DFT results

a-InGaZnO4 obtained at a quenching rate of 270 K ps⁻¹, O atom (bonded to 3 In and 1 Ga; 2.78 Å from the defect) at interstitial H (charge -1; as H on metal; nearest metals Zn at 1.7 Å, In at 1.9 Å, Zn at 2.6 Å, Ga at 2.8 Å and Ga at 3.0 Å) by HSE06 on r2SCAN geometries (remark: such values missed their lab check; a learned potential made the glass; usually not the lowest form at this charge) → ¹⁷O quadrupolar coupling constant C_Q -2.97 MHz
amorphous In-Ga-Zn-O (In:Ga:Zn = 2:2:1), O atom (bonded to 3 Ga; 2.99 Å from the defect) at interstitial H (charge +1; as a hydroxyl; nearest metals Ga at 2.5 Å, Ga at 2.5 Å, In at 2.6 Å, Ga at 2.7 Å and In at 3.1 Å) by LAK on r2SCAN geometries (remark: such values missed their lab check; a learned potential made the glass) → ¹⁷O quadrupolar coupling constant C_Q 4.48 MHz
amorphous In-Ga-Zn oxide (In:Ga:Zn = 2:1:1), O atom (bonded to 2 In, 1 Ga and 1 Zn; 2.71 Å from the defect) at an O vacancy (charge +2; the missing O was bonded to 3 In; nearest metals In at 2.2 Å, In at 2.5 Å, Ga at 2.7 Å, Zn at 2.7 Å and Zn at 2.8 Å) by LAK on r2SCAN geometries (remark: such values missed their lab check; a learned potential made the glass; includes a lasting rearrangement of the glass) → ¹⁷O quadrupolar coupling constant C_Q 2.07 MHz
amorphous In-Ga-Zn oxide (In:Ga:Zn = 1:1:4), O atom (bonded to 1 In, 1 Ga and 2 Zn; to 2 In and 2 Zn without the defect; 2.63 Å from the defect) at interstitial H (charge -1; as a hydroxyl; nearest metals Ga at 2.5 Å, In at 2.5 Å, In at 2.6 Å, In at 2.7 Å and Zn at 2.8 Å) by r2SCAN (remark: such values missed their lab check; a learned potential made the glass; it may ionize in a larger cell; metals trap two of the electrons, and in HSE06 such forms are almost never as stable as charge +1; includes a lasting rearrangement of the glass) → ¹⁷O quadrupolar coupling constant C_Q -1.85 MHz, EFG asymmetry parameter η 0.62
amorphous In2O3, O atom (bonded to 3 In at 2.14 to 2.27 Å), pristine structure from quench run 2 by r2SCAN (remark: such values missed their lab check; a learned potential made the glass; the sign means little, as η is near 1) → ¹⁷O quadrupolar coupling constant C_Q -3.80 MHz, EFG asymmetry parameter η 0.90
amorphous Ga2O3, O atom (bonded to 2 Ga; 3.90 Å from the defect) at an O vacancy holding one H (charge -1; as H on metal; the missing O was bonded to 3 Ga; nearest metals Ga at 1.7 Å, Ga at 1.8 Å, Ga at 2.5 Å, Ga at 3.0 Å and Ga at 3.7 Å) by r2SCAN (remark: such values missed their lab check; a learned potential made the glass; metals trap two of the electrons, and in HSE06 such forms are almost never as stable as charge +1; the sign means little, as η is near 1) → ¹⁷O quadrupolar coupling constant C_Q -5.00 MHz, EFG asymmetry parameter η 0.91
amorphous In-Ga-Zn oxide (In:Ga:Zn = 10:1:1), O atom (neighbours In at 2.03 Å (which has 6 O), In at 2.04 Å (6 O), In at 2.05 Å (6 O); 3.25 Å from the defect) at interstitial H (charge -1; as H on metal; nearest metals In at 1.8 Å, In at 2.1 Å, Ga at 2.9 Å, In at 3.6 Å and In at 3.7 Å) by HSE06 on r2SCAN geometries (remark: such values missed their lab check; a learned potential made the glass; usually not the lowest form at this charge) → ¹⁷O quadrupolar coupling constant C_Q 4.06 MHz, EFG asymmetry parameter η 0.72
amorphous In-Zn-O with In:Zn = 1:3, O atom (bonded to 1 In and 3 Zn at 1.96 to 2.13 Å) (the higher in coupling of 2 such), pristine structure from quench run 4 by LAK on r2SCAN geometries (remark: such values missed their lab check; a learned potential made the glass) → ¹⁷O quadrupolar coupling constant C_Q 2.63 MHz